Computed values

AlBrCl in C2/m, monoclinic by r2SCAN+rVV10 => net magnetic moment 0.0 μB per atom
cubic Rb2TeI6 by r2SCAN+rVV10 => theoretical Kane energy of the transition across the least direct gap 5.12 eV, theoretical height of the onset of absorption above the band gap 0.39 eV
Ge2SiH in P1, triclinic by r2SCAN+rVV10 => net magnetic moment 0.0 μB per atom
Hf3InB in Pm-3m by phonons alone in PBEsol, at 300 K => mean free path of electrons at 300 K 3.9 nm